| crystal | space group | case | functional | remark | substitution energy E_sub [eV] |
|---|---|---|---|---|---|
| ZrTe3 | No. 11 | sulfur at the tellurium position (site 1 of 3), 1 in 24 | rev-vdW-DF2 | doubtful: it includes the strain energy of another functional's geometry | -0.79 |
| A15 Nb3Pt | - | magnesium at the platinum position, 1 in 8 | r²SCAN | - | 2.39 |
| Ge7Si7C2 | No. 1 | tin at the silicon position (site 2 of 7), 1 in 14 | HSE06 | doubtful: it includes the strain energy of another functional's geometry | 0.79 |
| CaAg2Se2 | No. 164 | zinc at the silver position, 1 in 12 | r2SCAN-L | doubtful: it includes the strain energy of another functional's geometry | 0.72 |
| Ti8C5 | R-3m | Mn substituting for Ti (3-fold site), 1 in 16 | MS-B86bl | doubtful: it includes the strain energy of another functional's geometry | 1.19 |
| Mn5Si3-type Zr5Si3 | No. 193 | gold at the zirconium position (8-fold site), 1 in 20 | r2SCAN+rVV10 | - | 1.93 |
| L10 VRh | - | tungsten at the vanadium position, 1 in 16 | r²SCAN | - | 0.55 |
| L12 AuCu3 | No. 221 | gallium at the copper position, 1 in 24 | MS-B86bl | doubtful: it includes the strain energy of another functional's geometry | -0.34 |
| Tl3BO3 | No. 176 | silicon at the boron position, 1 in 4 | mBEEF | doubtful: it includes the strain energy of another functional's geometry | 1.24 |
| Cd3Hg2Se4Te | P1 | Zn substituting for Hg (next to 2 Se and 2 Te), 1 in 6 | HSE06 | doubtful: it includes the strain energy of another functional's geometry | -0.91 |
| W | - | substitutional yttrium, 1 in 32 | r²SCAN | - | 2.30 |
| α-UH2O4 | - | plutonium at the uranium position, 1 in 8 | r²SCAN | doubtful: it includes the strain energy of another functional's geometry | 2.02 |